Simulation summary

PBEsol ΔSCF on HSE06 geometries predicts that a Zr atom (bonded to 6 O at 2.04 to 2.30 Å and 1 Si at 2.76 Å; 2.1 Å from the defect's centre; 1.3 Å into the orthorhombic Hf0.5Zr0.5O2 from the interface) at an O vacancy (charge -2; 0.4 Å into the orthorhombic Hf0.5Zr0.5O2 from the interface) in a stack of o-Hf0.5Zr0.5O2(100)/a-SiO2 heterostructure (remark: atoms' shifts narrowly missed their lab check; one small model of the interface; the alloy is an ordered stand-in) has a Zr 3d XPS shift relative to the mean line of pristine orthorhombic Hf0.5Zr0.5O2 of -1.43 eV, a ground-state part of the Zr 3d core-level binding-energy shift vs. the average line in pristine orthorhombic Hf0.5Zr0.5O2 of -0.96 eV and a final-state binding-energy shift ΔE_final of Zr 3d w.r.t. the interior average of defect-free o-phase Hf0.5Zr0.5O2 of -0.47 eV.

r2SCAN ΔSCF predicts that Zr-site Hf paired with a H interstitial defect in m-ZrO2 (charge -1, atom: Zr with 1 H at 2.00 Å and 7 O at 2.07 to 2.36 Å, 2.0 Å from the defect) (remark: such values missed their lab check, which had only other elements) has a Zr 3d binding energy shift with respect to the pristine bulk of -0.53 eV, an initial-state contribution to the Zr 3d core-level shift relative to the perfect crystal of -0.36 eV and a core-hole screening component of the zirconium 3d XPS chemical shift vs. the defect-free crystal of -0.17 eV.